DFT results

WAlO4 [Immm], at 10 GPa
functional: r2SCAN
remark: doubtful: the cells may differ in a second way, such as a distortion that only some of them made, so their differences needn't come from the stated change
DOS near EF (about ±0.4 eV): 0.483 states/eV per atom

monoclinic Ni3PdZr2HfSb4 [#6], ε_biax = +1.6% in the (001) plane
functional: TPSS
DOS near EF (about ±0.4 eV): 0.493 states/eV per atom

trigonal CuSrTeO6 [#149]
functional: BEEF-vdW
DOS near EF (about ±0.4 eV): 0.392 states/eV per atom
spin polarisation of the electronic states near the Fermi level: 45.48 %
largest local spin magnetic moment μ_spin: 0.385 Bohr magnetons

TiAl3-type Pt3V, spin-paired calculation
functional: LDA
DOS near EF (about ±0.4 eV): 0.975 states/eV per atom

cubic gallium antimonide [#205], ε_biax = -0.8% in the (111) plane
functional: r2SCAN
DOS near EF (about ±0.4 eV): 0.137 states/eV per atom
E_strained − E_unstrained: 1.343 meV/atom
average in-plane stress (tensile positive): -0.937 GPa

orthorhombic CrAg2Se2F [#59], FM spin arrangement
functional: AM05
DOS near EF (about ±0.4 eV): 0.198 states/eV per atom
spin polarisation of the electronic states near the Fermi level: 79.79 %
largest local spin magnetic moment μ_spin: 3.082 Bohr magnetons

4H-niobium diselenide [#187]
functional: LDA
DOS near EF (about ±0.4 eV): 0.746 states/eV per atom

trigonal ordered Ta0.5Nb0.5Co2 [#164], P-3m1 site ordering, fraction of unlike pairs = 62%
functional: HSE06
DOS near EF (about ±0.4 eV): 0.495 states/eV per atom
spin polarisation of the electronic states near the Fermi level: -1.13 %
largest local spin magnetic moment μ_spin: 2.171 Bohr magnetons

rhombohedral CuLaO3 [#167]
functional: r2SCAN
DOS near EF (about ±0.4 eV): 0.247 states/eV per atom

rhombohedral Nb2Ta3V2C7 [#160], +2.4% axial strain in the [0001] direction
functional: MVS
DOS near EF (about ±0.4 eV): 0.393 states/eV per atom

Sn3Pb2Si [P3m1]
functional: LDA
DOS near EF (about ±0.4 eV): 0.197 states/eV per atom

rhombohedral CuAg3Br8 [#166]
functional: BLYP
DOS near EF (about ±0.4 eV): 1.009 states/eV per atom